Simulation summary

substitutional Ti at the Ru site 4.2 Å below the Al/Ru-terminated RuAl(110) surface
functional: rev-vdW-DF2
height h of Ti above the top atoms of the bare surface: -4.05 Å
Ti offset from the lattice site: 0.17 Å
d_min(Ti–Ru): 2.69 Å
d_min(Ti–Al): 2.69 Å
Bader net atomic charge Q(Ti): 1.09 e
maximum displacement of the host atoms: 0.25 Å

Ti substituting for one Si atom at a depth of 2.5 Å in Si-terminated tetragonal WSi2(112)
functional: rev-vdW-DF2
height h of Ti above the top atoms of the bare surface: -2.46 Å
Ti offset from the lattice site: 0.09 Å
d_min(Ti–Si): 2.61 Å
d_min(Ti–W): 2.64 Å
Bader net atomic charge Q(Ti): 1.14 e
maximum displacement of the host atoms: 0.40 Å